DFT results

At the GGA-PBEsol level, Zr4CrCo3As4 (space group Pm) shows a max. atomic moment of 1.65 μ_B, a saturation magnetisation μ_0M_s of 0.00 T, a magnitude of the spin polarisation of the Fermi-level density of states of 0.00 % and an E(lowest non-FM order) − E(FM) of -7 meV per magnetic atom. At the r²SCAN+U level, CsFeP<sub>2</sub>O<sub>7</sub> (space group No. 14) shows a magnetic moment of 0.00 μ_B/atom. At the r²SCAN+U+rVV10 level, MnF<sub>3</sub> (space group No. 175) shows a shear modulus μ of 35 GPa and a Young modulus of 91 GPa. At the r²SCAN level, CsGe (space group No. 142) shows an enthalpy of formation of -0.31 eV atom⁻¹. According to r²SCAN+U, La<sub>2</sub>NiO<sub>5</sub> (space group No. 14) has an enthalpy of formation of -2.68 eV atom⁻¹. According to r²SCAN, LaAl4 (space group I4/mmm) has a magnetic moment of 0.00 μ_B/atom. At the r²SCAN+rVV10 level, BaHfSe<sub>3</sub> (space group No. 62) shows a bulk elastic modulus of 51 GPa. At the r²SCAN+rVV10 level, BiNbO<sub>5</sub> (space group No. 144) (remark: the magnetic order is undecided) shows a magnetic moment of 0.05 μ_B/atom. According to r²SCAN, Ca<sub>2</sub>La<sub>4</sub>Ni<sub>3</sub>N<sub>6</sub> (space group No. 71) has a shear modulus μ of 52 GPa and a Young modulus of 133 GPa. At the r²SCAN level, ZnIn<sub>2</sub>As<sub>2</sub>Te (space group No. 44) shows a magnetic moment of 0.00 μ_B/atom. At the r²SCAN level, a (111)-oriented Si<sub>3</sub>B<sub>22</sub>C<sub>4</sub> surface (space group No. 8) (remark: may be polar) shows a surface energy σ of 2.91 J m⁻². At the r²SCAN level, InTaF<sub>3</sub> (space group No. 148) shows a magnetic moment of 0.00 μ_B/atom.